DFT results

At the hybrid DFT (HSE06) level, a Si atom (bonded to 3 O at 1.66 to 1.69 Å and 1 Hf at 2.75 Å; 1.5 Å from the defect's centre; 0.9 Å into the amorphous SiO2 from the SiO2/HfO2 interface nearest the channel's upper face) at an O vacancy (charge 0; 0.5 Å into the amorphous SiO2 from the SiO2/HfO2 interface nearest the channel's upper face) in a stack of HfO<sub>2</sub>/SiO<sub>2</sub>/Si(001) (remark: one small model of the interface) shows a q_Si (IAO, ground state) of 1.05 e.